Computed values

At the evGW0@r2SCAN level, a Tl substitutional on Al (Tl_Al) (site 1 of 5) in monoclinic InGa2Al5As8 (space group Cm) (site fraction 1/10) shows a calculated largest energy gap near the Fermi level of 1.720 eV and a calculated electronic gap between occupied and empty levels of 1.720 eV.

At the PBEsol level, cubic Ta12Ir3Rh (space group Fm-3) shows a density of states N(E) averaged over approximately E_F ± 0.4 eV of 0.587 states/eV per atom and a mixing energy relative to Ta3Ir and Ta3Rh in the Pm-3n structure of 0.104 meV atom⁻¹.